At the DFT (PBEsol) level, an ordered alloy formed by replacing 1 out of every 16 Cu atoms with Ta in Cu in Fm-3m, cubic (charge-neutral Cu15Ta supercell (Im-3m) under uniaxial tensile stress along [110]) shows a true tensile stress at 10% strain of 2.85 GPa.
At the r2SCAN meta-GGA level, orthorhombic TiSi2 in Fddd, orthorhombic (C54-type cell with c > a > b, one-dimensional strain along the normal to (010), lateral dimensions kept constant) (remark: past the first instability in r2SCAN) shows a true tensile stress at 18% strain of 29.5 GPa, a true tensile stress at 19.4% strain of 29.6 GPa, a true tensile stress at 21% strain of 29.5 GPa and a true tensile stress at 24% strain of 28.5 GPa.
According to r2SCAN meta-GGA, an ordered alloy formed by replacing 1 out of every 16 W atoms with Os in W in Im-3m, cubic (neutral W15Os supercell, space group Pm-3m, uniaxial tension along [100], transverse stresses relaxed) has a true tensile stress at 15% strain of 28.0 GPa.
At the r2SCAN meta-GGA level, an ordered alloy formed by replacing 1 out of every 16 Ru atoms with Ge in Ru in P6_3/mmc, hexagonal (cell formula Ru15Ge, SG P-6m2, charge 0, tensile axis [0001], other σij = 0) (remark: run without spin, though a magnetic state lies lower at the highest stress) shows a true tensile stress at 11.2% strain of 33.5 GPa, a true tensile stress at 12.5% strain of 33.0 GPa and a true tensile stress at 15% strain of 31.1 GPa.
According to r2SCAN meta-GGA, cubic ZrN in Fm-3m, cubic (uniaxial tension along [111] superimposed on a constant hydrostatic tensile stress of 2 GPa, other stress components relaxed, stress and strain relative to the hydrostatic state) (remark: past the first instability in r2SCAN) has a true tensile stress at 35% strain of 86.9 GPa, a true tensile stress at 37.5% strain of 89.2 GPa, a true tensile stress at 40% strain of 90.4 GPa, a true tensile stress at 42.5% strain of 91.1 GPa, a true tensile stress at 45% strain of 90.7 GPa and a true tensile stress at 47.5% strain of 89.3 GPa.
At the DFT (PBEsol) level, CuZn in Pm-3m (in tension along [100], other stresses relaxed) (remark: so low a stress is rough, and there may be a later peak) shows a true tensile stress at 5% strain of 0.52 GPa and a true tensile stress at 7.5% strain of 0.14 GPa.
At the r2SCAN meta-GGA level, ZrAl3 in I4/mmm (D023 structure, in tension along [100], other stresses relaxed) shows a true tensile stress at 1% strain of 2.00 GPa, a true tensile stress at 2.5% strain of 4.89 GPa, a true tensile stress at 5% strain of 9.32 GPa, a true tensile stress at 7.5% strain of 13.1 GPa and a true tensile stress at 10% strain of 16.4 GPa.
At the DFT (PBEsol) level, TaAl3 in I4/mmm (D022 structure, under a constant hydrostatic pressure of 8 GPa, in tension along [100], other stresses relaxed, stress and strain counted from the hydrostatic state) shows a true tensile stress at 1% strain of 2.41 GPa, a true tensile stress at 2.5% strain of 5.98 GPa, a true tensile stress at 5% strain of 11.7 GPa, a true tensile stress at 7.5% strain of 16.8 GPa, a true tensile stress at 10% strain of 20.9 GPa and a true tensile stress at 12.5% strain of 23.7 GPa.